Computed values

Ti2SiGe3 (C2) by MACE-MPA-0 (machine-learned potential) -> volume 15.5 Å³ per atom